{"formula": "TiFeRh2", "sg": "P4/mmm, No. 123", "xc": "r2SCAN + SOC", "magnetic anisotropy constant [MJ/m³]": 0.43, "magnetic anisotropy energy [meV per magnetic atom]": 0.15}
{"formula": "V4Mn5Fe", "sg": "P4/mmm, No. 123", "xc": "r2SCAN + SOC", "orbital moments (spins along c, Fe) [μB]": 0.047, "orbital moments (spins along a, Fe) [μB]": 0.047}
{"formula": "wolframite-type InVO4", "sg": "P2/c, No. 13", "case": "native vanadium interstitial, Δμ at the growth limit of lowest defect ΔHf", "xc": "r2SCAN with HSE06 band edges", "remark": "further charges may be stable", "formation energy with Fermi level at valence band top (charge +5) [eV]": -9.63}
{"formula": "Cs3VO(CO3)(O2)2", "sg": "Cm, No. 8", "xc": "r²SCAN", "rms displacement along one axis at 298 K (Cs) [Å]": 0.162, "rms displacement along one axis at 298 K (V) [Å]": 0.127, "rms displacement along one axis at 298 K (C) [Å]": 0.134, "rms displacement along one axis at 298 K (O) [Å]": 0.157}
{"formula": "NdTa7O19", "sg": "P-6c2, No. 188", "case": "at T = 300 K", "xc": "r²SCAN", "median speed (heat carriers along the worst direction) [km/s]": 1.8}
{"formula": "SrGa2Ge2O8", "sg": "P2_1/c, No. 14", "case": "Al_Ge center, 4e site at (0.06, 0.08, 0.74), most favorable growth conditions for the defect", "xc": "r2SCAN with HSE06 band edges", "remark": "further charges may be stable", "formation energy with Fermi level in mid gap [eV]": 1.36}
{"formula": "NASICON-type CdZr4(PO4)6", "case": "at T = 300 K", "xc": "r²SCAN", "frequency below which heat is carried (50%) [cm-1]": 58}
{"formula": "NaU3O5S3", "sg": "P-62m, No. 189", "xc": "r2SCAN shifted to the HSE06 gap", "direct absorption at 589 nm [per μm]": 4.7}